Computed values

We ran r2SCAN meta-GGA on Sc8ZnIn23 in P4/mmm and found that its crystal density is 7.14 g/cc, its formation energy ΔE_cp relative to the most competing phases is 1 meV per atom, its cohesive energy is 3.17 eV/atom and its density of states at the Fermi energy is 0.48 per eV per atom.
When NbNi2BO6 in #62 is calculated with a search for hops corrected in HSE06 (with a learned potential, which alone relaxed some or all structures), the HSE06-calculated migration energy E_m of Cu_i along the easiest route is 0.885 eV.
We ran r2SCAN meta-GGA on cadmium pyroarsenate in #15 and found that its crystal density is 5.36 g/cc, its formation energy ΔE_cp relative to the most competing phases is -2 meV per atom and its cohesive energy is 3.95 eV/atom.
When lanthanum vanadium nitride (LaV47N24) in #8 is calculated with r2SCAN meta-GGA, the net magnetization is 0.0 Bohr magnetons per atom.
When GdPt4In in F-43m is calculated with r2SCAN meta-GGA, the atomic volume is 18 Å3/atom.
We ran RPBE on the (0001) face of Gd-Ni compound GdNi5 in #191 (slab: large) and found that its E_ad of O using RPBE is -0.691 eV.
We ran band alignment (HSE06, as a correction to r2SCAN) on the tantalum borate (100) surface in #141 (against: InP) and found that its conduction-band discontinuity ΔE_C with respect to InP (HSE06 hybrid functional) is 0.46 eV, its hole barrier height Φ_h from InP (HSE06) is 3.44 eV and its HSE06 limiting barrier height for carriers from InP is 0.46 eV.
When mercury(I) perrhenate in #14 is calculated with r2SCAN+rVV10, the crystal density is 7.62 g/cc, the formation energy ΔE_cp relative to the most competing phases is -30 meV per atom and the cohesive energy is 4.78 eV/atom. Measurements on HgReO4 (phase not stated) find a density of 7.23 g/cm³.
When LaO3 in #63 is calculated with r2SCAN meta-GGA, the atomic volume is 13 Å3/atom.
We ran r2SCAN+rVV10 on the (0001) face of thallium holmium telluride (TlHoTe2) in #166 (remark: may be polar) and found that its surface formation energy is 0.7 J m⁻².
We ran r2SCAN+rVV10 on a neutral vacant silver site (Va_{Ag}) in barium yttrium silver selenide (BaYAgSe3) in #63 (Ag-rich chemical potentials) and found that its energy of formation is 0.9 eV.
We ran r2SCAN+rVV10 on silver cadmium indium sulfide (AgCdInS3) in #20 and found that its bulk modulus B is 63 GPa.